revPBE run on cubic TiO2 (Fm-3m, No. 225) finished: hole mass (harmonic mean over directions) = 0.587 m_e; vs experiment: TiO2 (anatase, I41/amd): hole mass 0.8 m_e